Calculated properties

gallium(I) chloride (GaCl) [Cmcm, #63], +0.8% [001] uniaxial strain / B1WC / calculated smallest direct gap: 1.121 eV
CuAl2PS2 [I-4m2] / TASK / calculated band gap: 1.94 eV
CaZn2In [Fm-3m, #225] / r²SCAN (remark: doubtful) / mean Fermi velocity: 10.78 10⁵ m/s
Ni5Sb [Cmmm, #65] / GGA-PBEsol / volume: 11.7 Å³ per atom
Ta2Rh2In [I4/mmm, #139] / HSE / density of states within about 0.2 eV of the Fermi level: 0.419 states/eV per atom
CuGaSTe [P-3m1, #164] / DFT-LDA (remark: without LO-TO splitting) / highest zone-center phonon frequency: 324 cm⁻¹
CdCuOS [P4/nmm, #129], (100) in-plane biaxial strain of +1.5%, no out-of-plane cell relaxation / HSE / calculated band gap: 0.00 eV
PdAl2 [Fm-3m] / DFT-LDA / volume: 16.6 Å³ per atom